DFT results

* ZnCd4S2Te3 (space group R3m): DFT-r2SCAN CBM effective mass 0.12 m0
* calcium disulfide (space group I4/mcm, No. 140): rSCAN theoretical direct band gap 2.488 eV
* Ga₅N₃Sb₂ (space group R3m, No. 160): DFT-r2SCAN density of states N(E) averaged over approximately EF ± 0.2 eV 0.214 states/eV per atom
* Ga₃In₃P₄Sb₂ (space group P3m1, No. 156), +4.5% shear strain between [11-20] and [1-100]: DFT-PBEsol total energy per atom referenced to zero strain 5.560 meV/atom, shearing stress (τ) 1.387 GPa
* RuAlAs (space group P4/nmm, No. 129): MACE-MPA-0 (machine-learned potential) average volume per atom 16.3 Å³ per atom
* MgNaP (space group P-6m2, No. 187): TPSSh theoretical energy gap 0.92 eV
* Mo3Rh2Co (space group P-6m2), at 8 GPa: DFT-r2SCAN lowest ω_opt(Γ) (< 0 if imaginary) 70.46 cm^-1
* B6As3PSb2 (space group P1): r2SCAN+D3(BJ)-ATM CBM effective mass 0.29 m0